Computed values

| compound | symmetry | functional | result |
|---|---|---|---|
| NbMoPt14 | P4/mmm | r²SCAN | DOS(EF) (with SOC) 0.90 per eV per atom |
| Ce2CrIrP2O2 | P-4m2 | r²SCAN | DOS(EF) (with SOC) 0.69 per eV per atom |
| Hf6Co5Ir | Immm | r²SCAN | DOS(EF) (with SOC) 0.39 per eV per atom; cohesive energy including spin-orbit coupling 6.01 eV/atom |
| RuPtZnAl | F-43m | r²SCAN | DOS(EF) (with SOC) 0.28 per eV per atom; cohesive energy including spin-orbit coupling 4.74 eV/atom |
| RhBi3Te | P21/m | r2SCAN+rVV10 | DOS(EF) (with SOC) 0.50 per eV per atom |
| Ag2Au2Zn7 | Imm2 | r²SCAN | DOS(EF) (with SOC) 0.21 per eV per atom |
| Pd12GeBi3 | P4/mmm | r²SCAN | DOS(EF) (with SOC) 0.64 per eV per atom |
| La8Sb3Te4S | R-3m | r2SCAN+rVV10 | DOS(EF) (with SOC) 0.47 per eV per atom |
| Ca2IrSi | R3m | r2SCAN+rVV10 | DOS(EF) (with SOC) 0.82 per eV per atom; cohesive energy including spin-orbit coupling 4.65 eV/atom |
| Pd2InTe3 | P-3m1 | r2SCAN+rVV10 | DOS(EF) (with SOC) 0.40 per eV per atom |
| Hf3Au2Ga4 | C2/m | r²SCAN | DOS(EF) (with SOC) 0.41 per eV per atom |
| Ca2Pd2Pt6P | Amm2 | r²SCAN | DOS(EF) (with SOC) 0.43 per eV per atom |
| TaV14Mo | Cmmm | r²SCAN | DOS(EF) (with SOC) 1.28 per eV per atom |
| Y4Ni2Ge4Bi | C2/m | r²SCAN | DOS(EF) (with SOC) 0.36 per eV per atom |
| Ba3IrN3 | P63/m | r²SCAN | DOS(EF) (with SOC) 0.33 per eV per atom |
| Pb2La4I3 | P-3m1 | r2SCAN+rVV10 | DOS(EF) (with SOC) 0.30 per eV per atom |